CsKLi2ZrSe4 (P2) by PET-OMAD-S (machine-learned potential) → formation energy from the elements -1.29 eV per atom
Li2SiS3 (Cc) by DFT-r2SCAN → V/N 19.5 A^3/atom
Fr2AuScBr2Cl4 (I4/mmm) by DFT-PBEsol → effective mass of electrons 0.52 m_0
perovskite KMgF3 (Pm-3m) by HSEsol → theoretical minimum direct band gap 9.861 eV
B3AlNSb3 (R3m) by DFT-HSE06 → DOS within ~0.2 eV of EF 0.231 states/eV per atom
CuScCl4 (I-4) by PET-OMAD-S (machine-learned potential) → Hill-averaged shear modulus GH 4.78 GPa, E_VRH 10.97 GPa, C11 9.58 GPa, C12 0.15 GPa, C13 4.46 GPa, C33 12.42 GPa
ZnZr3 (P-6m2) by MS-PBEl → DOS within ~0.2 eV of EF 1.007 states/eV per atom, mean Fermi speed 3.206 10⁵ m/s
HfW3Se7Te (P3m1) by r²SCAN+SOC → theoretical band gap 0.00 eV
Au2In3Sb (R3m) by DFT-PBEsol → theoretical band gap 0.00 eV
AgAlTe2 (Pmn21) by DFT-PBEsol → K0 45 GPa
Zr2SnS5Se (P3m1) by HSE06+D3(BJ) → theoretical band gap 1.05 eV
AuAg4 (I4/m) by DFT-r2SCAN → formation energy from the elements -0.05 eV per atom